Simulation summary

## Pd6Au5Ge (Immm, No. 71)
r2SCAN results
computed band gap Eg: 0.00 eV

## Cu2SnSe2S (Cmc21, No. 36)
HSE06 results
computed band gap Eg: 0.62 eV

## Na12LiTl6 (R-3, No. 148)
r2SCAN+rVV10, from the optical spectrum results
ωp,intra: 2.32 eV

## Zn3Al2Se6(10-10) slab (R3, No. 146)
r2SCAN results
surface energy: 0.51 J/m2

## Cu2HgSiTe3Se(1 1 0) slab (Cm, No. 8)
r2SCAN+rVV10 results
surface energy: 0.49 J/m2

## monoclinic disilver carbonate
HSE06 results
computed minimum direct energy gap: 2.64 eV

## Ti5VFe4 (R-3m, No. 166)
r2SCAN results
rigidity modulus: 99 GPa
elastic modulus: 250 GPa

## PrCrSe3(1 0 1) slab (Pnma, No. 62)
r2SCAN+rVV10 results
surface energy: 0.82 J/m2